Relaxed structures from a DFT study of Zr at the coincidence interface of Rh(111) with Si-terminated 3C-SiC(111)

They can include metastable forms and reference structures, such as a clean host or a free molecule. Learned potentials proposed many of the starting structures, and made any amorphous part.

A periodic cell (C36Rh83Si36Zr), relaxed in r2SCAN with the first 30 atoms held:
156
Lattice="8.0618 4.6545 0 -8.0618 4.6545 0 0 0 25.4217" pbc="T T T"
Si -5.378 3.107 21.382
Si -0.003 3.106 21.382
Si 5.372 3.107 21.382
Si -2.696 4.651 21.382
Si 2.679 4.651 21.382
Si 8.053 4.651 21.382
Si -5.375 6.2 21.382
Si 0 6.201 21.382
Si 5.374 6.201 21.382
C -4.483 4.653 21.872
C 0.892 4.653 21.872
C 6.267 4.653 21.872
C 0.892 1.55 22.005
C -1.796 3.102 22.023
C 3.579 3.101 22.023
C -1.795 6.204 22.005
C 3.579 6.204 22.005
C 0.892 7.756 22.023
Rh -3.145 2.312 23.864
Rh -0.437 2.327 23.864
Rh 2.23 2.311 23.864
Rh -7.18 4.664 23.864
Rh -4.483 4.653 23.932
Rh -1.805 4.665 23.864
Rh 0.892 4.653 23.932
Rh 3.57 4.665 23.864
Rh 6.267 4.653 23.932
Rh -3.124 6.982 23.864
Rh -0.458 6.966 23.864
Rh 2.251 6.982 23.864
Rh 0.89 1.55 0.593
Rh -1.796 6.205 0.592
Rh 3.578 6.205 0.593
Rh -1.802 1.564 0.654
Rh -5.838 3.868 0.655
Rh -3.125 3.874 0.658
Rh -0.463 3.868 0.655
Rh 2.248 3.876 0.658
Rh 4.912 3.868 0.654
Rh -4.489 6.218 0.655
Rh 0.887 6.216 0.654
Rh -0.441 8.528 0.658
Rh -0.45 0.776 2.816
Rh -4.482 3.101 2.817
Rh 0.892 3.1 2.817
Rh 3.576 3.1 2.847
Rh -5.828 5.429 2.825
Rh -3.139 5.429 2.817
Rh -0.454 5.429 2.821
Rh 2.237 5.43 2.824
Rh 4.921 5.428 2.821
Rh -1.795 7.755 2.82
Rh 0.891 7.756 2.845
Rh -1.798 3.102 2.853
Rh -3.147 2.328 5.029
Rh -0.468 2.332 5
Rh 2.234 2.326 5.025
Rh 0.889 4.646 5.028
Rh 3.583 4.648 5.027
Rh -7.169 4.655 5.022
Rh -4.483 4.653 5.026
Rh -1.799 4.659 5.029
Rh 6.269 4.656 5.029
Rh -3.122 6.987 4.995
Rh -0.449 6.983 5.027
Rh 2.236 6.961 4.998
Rh -1.79 1.55 7.218
Rh 0.877 1.554 7.213
Rh -5.834 3.876 7.195
Rh -3.155 3.875 7.226
Rh -0.461 3.885 7.217
Rh 2.227 3.864 7.223
Rh 4.923 3.885 7.216
Rh -4.474 6.205 7.207
Rh -1.796 6.206 7.236
Rh 0.9 6.195 7.21
Rh 3.578 6.2 7.236
Rh -0.456 8.528 7.223
Rh -0.471 0.75 9.427
Rh -4.48 3.096 9.414
Rh -1.794 3.096 9.386
Rh 0.872 3.128 9.412
Rh 3.592 3.128 9.376
Rh -3.122 5.407 9.423
Rh -0.437 5.427 9.423
Rh 2.226 5.417 9.416
Rh 4.942 5.429 9.428
Rh 0.881 7.737 9.372
Rh -1.806 7.77 9.423
Zr -5.8 5.439 9.501
Rh -3.12 2.309 11.588
Rh -0.43 2.332 11.589
Rh -1.804 4.637 11.596
Rh 3.554 4.664 11.589
Rh -3.152 6.994 11.583
Rh -0.455 6.958 11.584
Rh 2.236 7.008 11.577
Rh 2.244 2.352 11.664
Rh -7.214 4.606 11.654
Rh 0.883 4.664 11.731
Rh -4.467 4.642 11.821
Rh 6.253 4.647 11.774
Si -2.723 1.604 13.806
Si 2.658 1.586 13.835
Si -0.028 3.057 13.807
Si -2.633 4.654 13.815
Si 2.737 4.658 13.808
Si -0.034 6.254 13.803
Si -2.722 7.709 13.802
Si 2.655 7.716 13.807
Si -8.022 4.674 13.851
C -4.477 4.649 14.378
C 0.892 4.658 14.355
C 6.258 4.658 14.358
C 0.891 1.559 14.527
C -1.792 3.102 14.507
C 3.578 3.105 14.508
C -1.796 6.209 14.504
C 3.576 6.21 14.504
C 0.887 7.762 14.503
Si -4.481 4.653 16.328
Si 0.891 4.656 16.318
Si 6.262 4.656 16.325
Si 0.891 1.555 16.384
Si -1.795 3.103 16.371
Si 3.578 3.105 16.372
Si -1.796 6.207 16.368
Si 3.578 6.208 16.369
Si 0.891 7.76 16.372
C -0.908 1.541 16.974
C -3.592 3.112 16.973
C 1.781 3.117 16.975
C -6.262 4.655 16.974
C -0.888 4.656 16.969
C 4.484 4.657 16.971
C -3.593 6.197 16.971
C 1.781 6.197 16.968
C -0.907 7.769 16.969
Si -0.905 1.543 18.866
Si -3.591 3.109 18.865
Si 1.783 3.111 18.866
Si -6.266 4.654 18.866
Si -0.891 4.655 18.862
Si 4.483 4.655 18.864
Si -3.591 6.199 18.864
Si 1.783 6.199 18.863
Si -0.905 7.765 18.863
C -2.698 1.564 19.478
C 2.677 1.564 19.477
C -0.012 3.091 19.477
C -8.052 4.653 19.477
C -2.677 4.653 19.477
C 2.697 4.654 19.477
C -0.011 6.218 19.476
C -2.699 7.746 19.476
C 2.676 7.745 19.477

A periodic cell (C36Rh83Si36Zr), relaxed in r2SCAN with the first 30 atoms held:
156
Lattice="8.0618 4.6545 0 -8.0618 4.6545 0 0 0 25.4217" pbc="T T T"
Si -5.378 3.107 21.382
Si -0.003 3.106 21.382
Si 5.372 3.107 21.382
Si -2.696 4.651 21.382
Si 2.679 4.651 21.382
Si 8.053 4.651 21.382
Si -5.375 6.2 21.382
Si 0 6.201 21.382
Si 5.374 6.201 21.382
C -4.483 4.653 21.872
C 0.892 4.653 21.872
C 6.267 4.653 21.872
C 0.892 1.55 22.005
C -1.796 3.102 22.023
C 3.579 3.101 22.023
C -1.795 6.204 22.005
C 3.579 6.204 22.005
C 0.892 7.756 22.023
Rh -3.145 2.312 23.864
Rh -0.437 2.327 23.864
Rh 2.23 2.311 23.864
Rh -7.18 4.664 23.864
Rh -4.483 4.653 23.932
Rh -1.805 4.665 23.864
Rh 0.892 4.653 23.932
Rh 3.57 4.665 23.864
Rh 6.267 4.653 23.932
Rh -3.124 6.982 23.864
Rh -0.458 6.966 23.864
Rh 2.251 6.982 23.864
Rh 0.89 1.551 0.597
Rh -1.795 6.206 0.597
Rh 3.579 6.208 0.597
Rh -1.799 1.565 0.652
Rh -5.836 3.868 0.653
Rh -3.125 3.875 0.653
Rh -0.462 3.869 0.653
Rh 2.251 3.875 0.654
Rh 4.912 3.868 0.654
Rh -4.487 6.221 0.653
Rh 0.887 6.219 0.653
Rh -0.437 8.531 0.653
Rh -0.451 0.779 2.822
Rh -4.482 3.103 2.821
Rh -1.795 3.103 2.846
Rh 0.894 3.102 2.814
Rh -5.827 5.434 2.816
Rh -3.138 5.434 2.815
Rh -0.453 5.432 2.821
Rh 2.238 5.432 2.816
Rh 4.921 5.431 2.815
Rh -1.796 7.757 2.814
Rh 0.892 7.758 2.848
Rh 3.579 3.103 2.855
Rh -3.139 2.325 5.023
Rh -0.447 2.332 5.023
Rh 2.235 2.331 5.024
Rh -4.483 4.64 4.995
Rh -7.162 4.659 5.024
Rh -1.8 4.659 5.023
Rh 0.877 4.666 4.995
Rh 3.581 4.657 5.025
Rh 6.281 4.666 4.995
Rh -3.14 6.983 5.025
Rh -0.457 6.989 5.024
Rh 2.234 6.977 5.025
Rh -1.782 1.551 7.208
Rh 0.9 1.559 7.241
Rh -5.825 3.888 7.21
Rh -3.149 3.874 7.207
Rh -0.454 3.897 7.207
Rh 2.227 3.881 7.202
Rh 4.925 3.891 7.203
Rh -4.476 6.204 7.203
Rh -1.802 6.213 7.241
Rh 0.897 6.207 7.209
Rh 3.58 6.201 7.241
Rh -0.457 8.536 7.209
Rh -0.459 0.765 9.408
Rh -4.489 3.12 9.407
Rh -1.795 3.107 9.38
Rh 0.86 3.117 9.401
Rh -5.826 5.415 9.41
Rh -3.133 5.4 9.404
Rh -0.435 5.432 9.408
Rh 2.221 5.444 9.41
Rh 4.95 5.456 9.403
Rh -1.778 7.768 9.408
Rh 0.892 7.761 9.381
Zr 3.579 3.107 9.515
Rh -3.125 2.333 11.592
Rh -0.458 2.345 11.59
Rh -7.204 4.648 11.588
Rh -1.801 4.647 11.592
Rh -0.424 6.962 11.587
Rh 2.245 7.023 11.587
Rh 2.192 2.306 11.67
Rh 6.251 4.647 11.691
Rh -4.485 4.683 11.694
Rh 0.913 4.653 11.691
Rh 3.578 4.71 11.67
Rh -3.092 6.963 11.669
Si -2.716 1.597 13.804
Si 2.687 1.587 13.841
Si -0.032 3.058 13.805
Si 5.337 3.088 13.843
Si 2.712 4.632 13.842
Si -8.011 4.654 13.808
Si -2.64 4.651 13.805
Si -0.033 6.252 13.807
Si 2.656 7.708 13.809
C -4.476 4.642 14.375
C 0.877 4.653 14.375
C 6.272 4.666 14.375
C 0.901 1.551 14.498
C -1.796 3.102 14.506
C 3.579 3.102 14.54
C -1.801 6.213 14.498
C 3.575 6.196 14.499
C 0.891 7.756 14.506
Si -4.481 4.648 16.328
Si 0.886 4.654 16.328
Si 6.269 4.658 16.328
Si 0.895 1.552 16.369
Si -1.796 3.102 16.37
Si 3.579 3.102 16.394
Si -1.799 6.207 16.369
Si 3.579 6.201 16.369
Si 0.891 7.756 16.37
C -0.902 1.543 16.972
C -3.593 3.107 16.972
C 1.778 3.113 16.978
C -6.263 4.654 16.971
C -0.893 4.655 16.972
C 4.489 4.656 16.978
C -3.592 6.192 16.978
C 1.781 6.194 16.971
C -0.906 7.767 16.971
Si -0.902 1.544 18.865
Si -3.591 3.107 18.865
Si 1.781 3.109 18.868
Si -6.266 4.654 18.863
Si -0.893 4.654 18.865
Si 4.484 4.655 18.868
Si -3.59 6.196 18.868
Si 1.784 6.197 18.864
Si -0.904 7.763 18.864
C -2.696 1.563 19.479
C 2.677 1.563 19.478
C -0.013 3.091 19.479
C -8.052 4.652 19.477
C -2.678 4.651 19.479
C 2.697 4.653 19.478
C -0.01 6.217 19.477
C -2.699 7.744 19.478
C 2.675 7.744 19.477

A periodic cell (C36Rh83Si36Zr), relaxed in r2SCAN with the first 30 atoms held:
156
Lattice="8.0618 4.6545 0 -8.0618 4.6545 0 0 0 25.4217" pbc="T T T"
Si -5.378 3.107 21.382
Si -0.003 3.106 21.382
Si 5.372 3.107 21.382
Si -2.696 4.651 21.382
Si 2.679 4.651 21.382
Si 8.053 4.651 21.382
Si -5.375 6.2 21.382
Si 0 6.201 21.382
Si 5.374 6.201 21.382
C -4.483 4.653 21.872
C 0.892 4.653 21.872
C 6.267 4.653 21.872
C 0.892 1.55 22.005
C -1.796 3.102 22.023
C 3.579 3.101 22.023
C -1.795 6.204 22.005
C 3.579 6.204 22.005
C 0.892 7.756 22.023
Rh -3.145 2.312 23.864
Rh -0.437 2.327 23.864
Rh 2.23 2.311 23.864
Rh -7.18 4.664 23.864
Rh -4.483 4.653 23.932
Rh -1.805 4.665 23.864
Rh 0.892 4.653 23.932
Rh 3.57 4.665 23.864
Rh 6.267 4.653 23.932
Rh -3.124 6.982 23.864
Rh -0.458 6.966 23.864
Rh 2.251 6.982 23.864
Rh 0.891 1.553 0.593
Rh -1.795 6.206 0.593
Rh 3.578 6.206 0.593
Rh -1.8 1.565 0.655
Rh -5.836 3.868 0.656
Rh -3.125 3.875 0.656
Rh -0.461 3.869 0.654
Rh 2.249 3.876 0.654
Rh 4.912 3.868 0.655
Rh -4.487 6.219 0.655
Rh 0.888 6.218 0.653
Rh -0.437 8.53 0.655
Rh -0.451 0.777 2.817
Rh -4.481 3.103 2.817
Rh 0.891 3.102 2.82
Rh 3.58 3.103 2.85
Rh -5.828 5.43 2.818
Rh -3.139 5.433 2.817
Rh -0.453 5.432 2.821
Rh 2.237 5.431 2.821
Rh 4.922 5.432 2.817
Rh -1.796 7.757 2.817
Rh -1.796 3.102 2.85
Rh 0.892 7.758 2.85
Rh -3.14 2.331 5.023
Rh -0.45 2.326 5.017
Rh 2.233 2.33 5.016
Rh -7.168 4.656 5.023
Rh -4.483 4.655 5.021
Rh -1.793 4.658 5.016
Rh 0.891 4.655 5.03
Rh 3.58 4.659 5.017
Rh 6.266 4.655 5.021
Rh -3.14 6.982 5.023
Rh -0.454 6.983 5.017
Rh 2.236 6.98 5.016
Rh 0.891 1.532 7.199
Rh -1.779 1.55 7.211
Rh -5.826 3.881 7.21
Rh -3.139 3.883 7.209
Rh -0.454 3.889 7.211
Rh 2.23 3.876 7.21
Rh 4.917 3.898 7.212
Rh -4.483 6.209 7.208
Rh -1.814 6.221 7.199
Rh 0.9 6.206 7.21
Rh 3.599 6.219 7.199
Rh -0.464 8.524 7.212
Rh -0.458 0.766 9.427
Rh -4.478 3.122 9.406
Rh -1.789 3.106 9.381
Rh 0.884 3.109 9.399
Rh 3.575 3.111 9.381
Rh -5.814 5.421 9.407
Rh -3.156 5.428 9.407
Rh -0.445 5.438 9.4
Rh 2.237 5.424 9.399
Rh 4.937 5.434 9.427
Rh -1.804 7.771 9.426
Rh 0.888 7.754 9.381
Rh -3.129 2.314 11.586
Rh -0.457 2.345 11.579
Rh 2.279 2.289 11.552
Rh -1.855 4.641 11.551
Rh 3.57 4.646 11.579
Rh -7.19 4.657 11.586
Rh -3.13 7.003 11.586
Rh -0.437 6.983 11.579
Rh 2.25 7.045 11.552
Zr 0.892 4.658 11.731
Rh -4.483 4.659 11.84
Rh 6.266 4.658 11.803
Si -2.722 1.605 13.808
Si 2.649 1.609 13.804
Si -0.067 2.999 13.832
Si -8.003 4.656 13.808
Si -2.624 4.656 13.805
Si 2.807 4.652 13.832
Si -0.063 6.315 13.832
Si -2.721 7.704 13.808
Si 2.652 7.699 13.805
C -4.482 4.655 14.346
C 0.892 4.656 14.285
C 6.267 4.655 14.349
C 0.893 1.542 14.526
C -1.807 3.1 14.528
C 3.588 3.094 14.528
C -1.804 6.21 14.526
C 3.587 6.212 14.526
C 0.896 7.771 14.528
Si -4.482 4.654 16.32
Si 0.892 4.654 16.29
Si 6.267 4.654 16.32
Si 0.893 1.547 16.381
Si -1.8 3.102 16.382
Si 3.583 3.099 16.382
Si -1.799 6.207 16.381
Si 3.583 6.209 16.381
Si 0.894 7.762 16.383
C -0.906 1.539 16.974
C -3.595 3.116 16.979
C 1.78 3.116 16.964
C -6.258 4.655 16.979
C -0.884 4.654 16.964
C 4.489 4.654 16.974
C -3.594 6.191 16.979
C 1.78 6.192 16.964
C -0.906 7.769 16.974
Si -0.904 1.542 18.866
Si -3.593 3.111 18.868
Si 1.781 3.112 18.86
Si -6.263 4.654 18.869
Si -0.888 4.654 18.86
Si 4.485 4.654 18.866
Si -3.592 6.195 18.869
Si 1.782 6.194 18.86
Si -0.905 7.765 18.866
C -2.698 1.564 19.478
C 2.676 1.565 19.477
C -0.012 3.09 19.476
C -8.051 4.653 19.478
C -2.674 4.652 19.477
C 2.698 4.652 19.476
C -0.01 6.218 19.476
C -2.699 7.744 19.478
C 2.674 7.743 19.477

A periodic cell (C36Rh83Si36Zr), relaxed in r2SCAN with the first 30 atoms held:
156
Lattice="8.0618 4.6545 0 -8.0618 4.6545 0 0 0 25.4217" pbc="T T T"
Si -5.378 3.107 21.382
Si -0.003 3.106 21.382
Si 5.372 3.107 21.382
Si -2.696 4.651 21.382
Si 2.679 4.651 21.382
Si 8.053 4.651 21.382
Si -5.375 6.2 21.382
Si 0 6.201 21.382
Si 5.374 6.201 21.382
C -4.483 4.653 21.872
C 0.892 4.653 21.872
C 6.267 4.653 21.872
C 0.892 1.55 22.005
C -1.796 3.102 22.023
C 3.579 3.101 22.023
C -1.795 6.204 22.005
C 3.579 6.204 22.005
C 0.892 7.756 22.023
Rh -3.145 2.312 23.864
Rh -0.437 2.327 23.864
Rh 2.23 2.311 23.864
Rh -7.18 4.664 23.864
Rh -4.483 4.653 23.932
Rh -1.805 4.665 23.864
Rh 0.892 4.653 23.932
Rh 3.57 4.665 23.864
Rh 6.267 4.653 23.932
Rh -3.124 6.982 23.864
Rh -0.458 6.966 23.864
Rh 2.251 6.982 23.864
Rh 0.886 1.564 0.592
Rh -1.802 6.218 0.592
Rh 3.573 6.218 0.593
Rh -1.806 1.576 0.652
Rh -5.843 3.881 0.652
Rh -3.13 3.888 0.653
Rh -0.467 3.88 0.654
Rh 2.243 3.887 0.654
Rh 4.905 3.88 0.654
Rh -4.494 6.23 0.652
Rh 0.881 6.23 0.652
Rh -0.444 8.543 0.655
Rh -0.465 0.801 2.821
Rh -4.495 3.125 2.812
Rh -1.808 3.126 2.845
Rh 0.88 3.126 2.817
Rh 3.565 3.127 2.846
Rh -5.84 5.455 2.818
Rh -3.15 5.455 2.819
Rh -0.467 5.455 2.815
Rh 2.224 5.458 2.821
Rh 4.909 5.455 2.815
Rh -1.808 7.78 2.815
Rh 0.879 7.78 2.844
Rh -3.16 2.365 5.014
Rh -0.467 2.361 5.017
Rh 2.218 2.365 5.023
Rh -7.185 4.694 5.014
Rh -4.502 4.692 5.017
Rh -1.817 4.695 5.012
Rh 0.873 4.688 5.015
Rh 3.562 4.693 5.022
Rh 6.251 4.693 5.014
Rh -3.159 7.016 5.016
Rh -0.475 7.017 5.02
Rh 2.216 7.012 5.013
Rh -1.806 1.605 7.201
Rh 0.874 1.593 7.228
Rh -5.852 3.911 7.174
Rh -3.178 3.924 7.2
Rh -0.495 3.945 7.179
Rh 2.204 3.917 7.205
Rh 4.918 3.945 7.176
Rh 0.876 6.241 7.207
Rh 3.557 6.246 7.229
Rh -4.502 6.252 7.218
Rh -1.822 6.255 7.23
Rh -0.471 8.58 7.199
Rh -0.49 0.826 9.409
Rh -4.518 3.169 9.401
Rh -1.834 3.174 9.361
Rh 0.835 3.174 9.39
Rh 3.559 3.17 9.372
Rh -5.818 5.462 9.442
Rh -3.184 5.474 9.42
Rh -0.472 5.491 9.421
Rh 2.194 5.478 9.414
Rh 4.919 5.495 9.406
Rh -1.824 7.835 9.382
Rh 0.872 7.809 9.357
Zr 2.183 2.443 11.522
Rh -7.269 4.688 11.543
Rh -3.114 7.065 11.539
Rh -3.178 2.413 11.591
Rh -0.519 2.41 11.573
Rh -1.866 4.707 11.573
Rh 3.534 4.769 11.571
Rh -0.482 7.054 11.602
Rh 2.207 7.085 11.568
Rh 6.218 4.731 11.696
Rh 0.835 4.764 11.79
Rh -4.584 4.811 12.056
Si -2.706 1.569 13.782
Si -0.025 3.046 13.801
Si -8.006 4.621 13.781
Si -2.591 4.616 13.821
Si 2.739 4.642 13.801
Si -0.03 6.246 13.801
Si -2.693 7.685 13.777
Si 2.664 7.65 13.818
Si -5.32 6.103 14.019
C -4.419 4.542 14.444
C 0.897 4.639 14.365
C 6.279 4.628 14.362
C 0.926 1.526 14.484
C -1.772 3.062 14.513
C 3.584 3.059 14.482
C -1.787 6.184 14.511
C 3.597 6.163 14.513
C 0.903 7.739 14.511
Si 0.897 4.642 16.32
Si 6.278 4.631 16.311
Si 0.906 1.535 16.374
Si -1.779 3.077 16.375
Si 3.585 3.082 16.373
Si -4.455 4.605 16.373
Si -1.785 6.188 16.371
Si 3.591 6.177 16.374
Si 0.9 7.738 16.371
C -0.89 1.517 16.967
C -3.572 3.073 16.992
C 1.789 3.098 16.967
C -6.249 4.635 16.973
C -0.88 4.635 16.971
C 4.498 4.628 16.967
C -3.584 6.174 16.973
C 1.792 6.178 16.971
C -0.897 7.749 16.972
Si -0.894 1.529 18.864
Si -3.581 3.09 18.877
Si 1.788 3.099 18.865
Si -6.261 4.642 18.869
Si -0.885 4.642 18.864
Si 4.49 4.638 18.863
Si -3.584 6.187 18.869
Si 1.789 6.186 18.864
Si -0.898 7.752 18.864
C 2.682 1.554 19.475
C -0.007 3.079 19.475
C -2.672 4.641 19.477
C 2.703 4.642 19.475
C -0.005 6.207 19.475
C 5.373 6.2 19.477
C -2.693 7.733 19.477
C 2.682 7.734 19.477
C 0.016 9.295 19.477

A slab (C36Rh83Si36Zr, net moment 7.1 μB), relaxed in r2SCAN with the first 30 atoms held:
156
Lattice="8.0618 4.6545 0 -8.0618 4.6545 0 0 0 36.14" pbc="T T F"
Si -5.377 3.107 14.035
Si -0.003 3.106 14.035
Si 5.372 3.107 14.035
Si -2.696 4.651 14.035
Si 2.679 4.651 14.035
Si 8.054 4.651 14.035
Si -5.374 6.2 14.035
Si 0 6.201 14.035
Si 5.375 6.201 14.035
C -4.483 4.653 14.525
C 0.892 4.653 14.525
C 6.267 4.653 14.525
C 0.892 1.55 14.658
C -1.795 3.102 14.677
C 3.579 3.101 14.677
C -1.795 6.204 14.658
C 3.579 6.204 14.658
C 0.892 7.756 14.677
Rh -3.145 2.312 16.517
Rh -0.436 2.327 16.517
Rh 2.23 2.311 16.517
Rh -7.179 4.664 16.517
Rh -1.804 4.665 16.517
Rh 3.57 4.665 16.517
Rh -3.123 6.982 16.517
Rh -0.457 6.966 16.517
Rh 2.251 6.982 16.517
Rh -4.483 4.653 16.585
Rh 0.892 4.653 16.585
Rh 6.267 4.653 16.585
Si 2.683 1.55 6.496
Si -0.004 3.1 6.496
Si 5.371 3.1 6.496
Si -2.69 4.652 6.496
Si 2.685 4.652 6.496
Si 8.059 4.652 6.496
Si -0.004 6.205 6.496
Si 5.371 6.205 6.496
Si 2.683 7.755 6.496
C 0.892 1.549 7.093
C -1.795 3.101 7.094
C 3.58 3.101 7.094
C -4.482 4.653 7.089
C 0.892 4.652 7.089
C 6.267 4.653 7.089
C -1.795 6.204 7.093
C 3.58 6.204 7.093
C 0.892 7.755 7.094
Si 0.892 1.55 9.001
Si -1.795 3.101 9.002
Si 3.58 3.101 9.002
Si -4.482 4.653 8.996
Si 0.892 4.652 8.996
Si 6.267 4.653 8.996
Si -1.795 6.204 9.001
Si 3.58 6.204 9.001
Si 0.892 7.755 9.002
C -0.9 1.547 9.61
C -3.588 3.103 9.61
C 1.786 3.103 9.61
C -6.271 4.653 9.61
C -0.896 4.653 9.61
C 4.478 4.653 9.61
C -3.588 6.201 9.61
C 1.787 6.201 9.61
C -0.901 7.758 9.61
Si -0.9 1.547 11.513
Si -3.588 3.103 11.513
Si 1.787 3.103 11.513
Si -6.271 4.653 11.512
Si -0.896 4.653 11.513
Si 4.478 4.653 11.513
Si -3.587 6.202 11.513
Si 1.787 6.202 11.513
Si -0.901 7.758 11.513
C -2.695 1.56 12.121
C 2.679 1.559 12.121
C -0.01 3.092 12.121
C -8.054 4.652 12.121
C -2.679 4.652 12.121
C 2.695 4.652 12.121
C -0.008 6.214 12.121
C -2.697 7.746 12.121
C 2.677 7.746 12.121
Rh 0.889 1.549 18.67
Rh -1.803 1.563 18.735
Rh -5.838 3.867 18.735
Rh -3.127 3.871 18.739
Rh -0.465 3.867 18.735
Rh 2.246 3.874 18.738
Rh 4.912 3.867 18.735
Rh -4.49 6.217 18.736
Rh -1.798 6.203 18.669
Rh 0.885 6.216 18.736
Rh 3.576 6.203 18.669
Rh -0.442 8.526 18.738
Rh -0.455 0.772 20.9
Rh -4.486 3.098 20.899
Rh -1.8 3.099 20.936
Rh 0.889 3.097 20.9
Rh 3.573 3.099 20.929
Rh -5.832 5.426 20.908
Rh -3.143 5.426 20.899
Rh -0.457 5.426 20.905
Rh 2.232 5.428 20.906
Rh 4.917 5.426 20.905
Rh -1.8 7.751 20.906
Rh 0.887 7.755 20.93
Rh -3.151 2.324 23.111
Rh -0.471 2.328 23.086
Rh 2.228 2.322 23.111
Rh 0.886 4.645 23.115
Rh 3.576 4.647 23.112
Rh -7.173 4.652 23.112
Rh -4.489 4.65 23.114
Rh -1.802 4.654 23.112
Rh 6.264 4.652 23.115
Rh -3.129 6.983 23.085
Rh -0.455 6.979 23.112
Rh 2.231 6.958 23.085
Rh -1.806 1.546 25.323
Rh 0.873 1.554 25.295
Rh -5.833 3.86 25.3
Rh -3.157 3.879 25.327
Rh -0.461 3.876 25.322
Rh 2.227 3.863 25.328
Rh 4.917 3.876 25.323
Rh -4.478 6.206 25.3
Rh -1.8 6.202 25.316
Rh 0.884 6.197 25.323
Rh 3.573 6.198 25.316
Rh -0.451 8.533 25.328
Rh -0.472 0.772 27.51
Rh -4.484 3.085 27.511
Rh -1.804 3.099 27.498
Rh 0.876 3.108 27.511
Rh 3.579 3.11 27.512
Rh -3.131 5.426 27.51
Rh -0.46 5.425 27.5
Rh 2.23 5.423 27.497
Rh 4.915 5.426 27.5
Rh 0.878 7.739 27.512
Rh -1.802 7.752 27.498
Zr -5.834 5.425 27.601
Rh -3.137 2.307 29.655
Rh -0.446 2.311 29.66
Rh 2.225 2.353 29.74
Rh -7.209 4.632 29.739
Rh -4.463 4.632 29.738
Rh -1.788 4.646 29.655
Rh 6.24 4.644 29.656
Rh 0.878 4.666 29.655
Rh 3.574 4.665 29.655
Rh -3.163 6.965 29.662
Rh -0.474 6.962 29.657
Rh 2.227 6.991 29.66
